Simulation summary

Task: estimate the r²SCAN result for silver orthovanadate (P-43n, #218).
Answer: theoretical density 6.41 g/cm^3, formation energy ΔE$_{cp}$ relative to the most competing phases 33 meV per atom and cohesive energy E$_c$ 4.31 eV per atom

Task: estimate the r²SCAN result for Ti2Ni2Sn (P42/mnm).
Answer: theoretical density 7.51 g/cm^3, formation energy ΔE$_{cp}$ relative to the most competing phases 13 meV per atom, cohesive energy E$_c$ 4.88 eV per atom and D(E$_F$) 0.46 per eV per atom

Task: estimate the r²SCAN result for Cs$_4$VSiP$_4$ (P4$_2$/m, #84).
Answer: theoretical density 3.50 g/cm^3, formation energy ΔE$_{cp}$ relative to the most competing phases 50 meV per atom and cohesive energy E$_c$ 3.16 eV per atom

Q: What does r²SCAN give for MnAlC2 (P63/mmc) (no spin)?
A: The theoretical density is 5.24 g/cm^3, the cohesive energy E$_c$ is 5.19 eV per atom and the D(E$_F$) is 0.25 per eV per atom.

Task: estimate the r2SCAN+rVV10 result for Cd3U2Cl12 (P-3).
Answer: theoretical density 5.25 g/cm^3, formation energy ΔE$_{cp}$ relative to the most competing phases 102 meV per atom and cohesive energy E$_c$ 3.63 eV per atom

Task: estimate the r2SCAN+U result for manganese(II,III) oxide (Pbcm, #57).
Answer: theoretical density 5.32 g/cm^3 and formation energy ΔE$_{cp}$ relative to the most competing phases 42 meV per atom
In the lab, Mn3O4 (I41/amd) shows a density of 4.83 g/cm³.

Q: What does r²SCAN give for Mn2Co4GaAl (P4/mmm)?
A: The theoretical density is 8.06 g/cm^3, the formation energy ΔE$_{cp}$ relative to the most competing phases is 5 meV per atom, the cohesive energy E$_c$ is 4.26 eV per atom and the D(E$_F$) is 0.52 per eV per atom.

Q: What does r2SCAN+U give for Sr$_3$Fe$_2$O$_5$I$_2$ (I4/mmm, #139)?
A: The theoretical density is 5.13 g/cm^3 and the formation energy ΔE$_{cp}$ relative to the most competing phases is -7 meV per atom.

Q: What does r²SCAN give for sphalerite-type cadmium telluride?
A: The theoretical density is 5.65 g/cm^3, the formation energy ΔE$_{cp}$ relative to the most competing phases is -333 meV per atom and the cohesive energy E$_c$ is 2.24 eV per atom.
Experiment gives CdTe (F-43m) a density of 5.87 g/cm³ (zincblende) and a cohesive energy of 99 kcal/mol (ZnS type, atomization enthalpy at 298 K, thermochemical cycle).

Task: estimate the r²SCAN result for Eu2NiBeSi2 (P-6m2).
Answer: theoretical density 5.98 g/cm^3, formation energy ΔE$_{cp}$ relative to the most competing phases 101 meV per atom, cohesive energy E$_c$ 4.20 eV per atom and D(E$_F$) 0.83 per eV per atom

Q: What does r²SCAN give for Lu$_2$Mg$_3$Co$_2$ (Cmmm, #65)?
A: The theoretical density is 6.09 g/cm^3, the formation energy ΔE$_{cp}$ relative to the most competing phases is 27 meV per atom, the cohesive energy E$_c$ is 3.43 eV per atom and the D(E$_F$) is 0.45 per eV per atom.

Task: estimate the r²SCAN result for HfW3O8 (Pm) (no spin).
Answer: theoretical density 10.44 g/cm^3 and cohesive energy E$_c$ 6.89 eV per atom